| crystal | space group | case | method | result |
|---|---|---|---|---|
| 4H-SiC | P63mc | H on C's site, on the 2a site with 4 Si neighbours at a mean 1.89 Å | DD-RSH-CAM | distance from the H atom to its nearest neighbour, Si (charge +3) 1.97 Å; displacement of the H atom from the lattice site (charge +3) 0.24 Å; distance from the H atom to its nearest neighbour, Si (charge +1) 1.64 Å; displacement of the H atom from the lattice site (charge +1) 1.03 Å; distance from the H atom to its nearest neighbour, Si (charge 0) 1.62 Å; displacement of the H atom from the lattice site (charge 0) 0.93 Å |
| diamond cubic Si | Fd-3m | interstitial H | DD-RSH-CAM | distance from the H atom to its nearest neighbour, Si (charge +1) 1.57 Å |
| zincblende GeSi | - | Hᵢ | DD-RSH-CAM | distance from the H atom to its nearest neighbour, Si (charge +1) 1.55 Å; distance from the H atom to its nearest neighbour, Si (charge -1) 1.62 Å |